Calculations on a neutral Al vacancy in In2AlN2As (space group Imm2) (30-atom cell) with r²SCAN yield a max. displacement of host atoms of 1.251 Å.
Calculations on neutral interstitial oxygen in MgH4O2Br2 (space group No. 12) (27-atom cell) with PBEsol yield a max. displacement of host atoms of 1.113 Å.
Calculations on neutral interstitial vanadium in Ti9VSi6 (space group No. 149) (32-atom cell) with r²SCAN yield a max. displacement of host atoms of 1.544 Å.
Calculations on neutral antisite hafnium on the vanadium sublattice in HfVS4 (space group No. 164) (36-atom cell) with rVV10 (remark: doubtful: the cells may differ in a second way, such as a distortion that only some of them made, so their differences needn't come from the stated change) yield a max. displacement of host atoms of 0.148 Å.